Calculated properties

Sr₃CaSn₄O₁₂ (space group Pm) | r2SCAN meta-GGA | square root of the per-axis mean-square displacement (MSD) of Sr at 0 K 0.040 Å | square root of the per-axis mean-square displacement (MSD) of Ca at 0 K 0.052 Å | square root of the per-axis mean-square displacement (MSD) of Sn at 0 K 0.029 Å | square root of the per-axis mean-square displacement (MSD) of O at 0 K 0.058 Å
Ca2Ga2O2Se3 (space group P-3m1) | r2SCAN+rVV10 | square root of the per-axis mean-square displacement (MSD) of Ca at 0 K 0.049 Å | square root of the per-axis mean-square displacement (MSD) of Ga at 0 K 0.043 Å | square root of the per-axis mean-square displacement (MSD) of O at 0 K 0.062 Å | square root of the per-axis mean-square displacement (MSD) of Se at 0 K 0.042 Å